Task: estimate the DFT (r2SCAN) result for a gallium vacancy near the interface of Al2O3 with the (110) surface of In0.5Ga0.5As (interface 2 (lower In0.5Ga0.5As (110) vs Al2O3), 9.1 Å into In0.5Ga0.5As, site with 4 As bonds) (remark: one site in one model; one charge is only metastable; the defect moves or rebonds away from this site; the same calculation in HSE06 missed its lab check).
Answer: Et − Ev (+3/+2), In0.5Ga0.5As -0.18 eV, Et − Ev (+3/+1), In0.5Ga0.5As -0.41 eV, Et − Ev (+2/+1), In0.5Ga0.5As -0.65 eV, Et − Ev (+1/0), In0.5Ga0.5As 0.56 eV, Et − Ev (+1/-3), In0.5Ga0.5As 0.29 eV and Et − Ev (0/-1), In0.5Ga0.5As 0.22 eV